Formula	Symmetry	Case	Theory	Remark	Result
RuIrCo	P3m1	-	LAK	doubtful	average volume per atom 13.6 Å³/atom
Bi<sub>2</sub>AlSbTe<sub>6</sub>	Pm, #6	-	rVV10	-	average volume per atom 33.7 Å³/atom
Ce<sub>2</sub>HfO<sub>6</sub>	P-3m1, #164	-3% axial strain in the [0001] direction	B3LYP	-	calculated band gap E<sub>g</sub> 3.48 eV
MgTiTe<sub>2</sub>	P6<sub>3</sub>/mmc, #194	cell parameters taken from MgZrTe<sub>2</sub>	r2SCAN meta-GGA	-	single-crystal elastic constant C44 32.62 GPa; isotropic Poisson ratio (VRH) 0.241; polycrystalline longitudinal sound velocity 4.156 km s⁻¹; transverse sound velocity v<sub>t</sub> of the polycrystalline aggregate 2.427 km s⁻¹; Debye temperature from elastic wave velocities 272.9 K
Bi<sub>2</sub>Si<sub>2</sub>O<sub>7</sub>	C2/m, #12	(001) biaxial strain, ε = +1%	r2SCAN meta-GGA	-	hole effective mass m<sub>h</sub>* harmonically averaged over directions 0.922 m0; strain energy 1.197 meV per atom; mean in-plane stress (negative in compression) 1.557 GPa
SrMgTi2N4	P4mm	-	DFT (PBEsol)	-	lowest q = 0 optical phonon frequency ν<sub>opt</sub> (minus sign if imaginary) -195.3 cm^-1
In<sub>2</sub>SnP	P6<sub>3</sub>/mmc, #194	-	DFT (PBEsol)	-	bulk modulus B 56 GPa
Ba3P2O2Te6	P-3m1	-	r²SCAN-L	doubtful: it includes the strain energy of another functional's geometry	formation energy per atom -1.31 eV/atom